[HISS] a Ge vacancy near the interface of SiO2 on Si0.5Ge0.5(001) strained to Si, 9.1 Å into the Si0.5Ge0.5 from interface 2, at a site bonded to 2 Ge + 2 Si (remark: one site in one model; not converged with the cell's size; the same calculation in HSE06 missed its lab check): ε(0/-1) − E_VBM, Si0.5Ge0.5 = 0.34 eV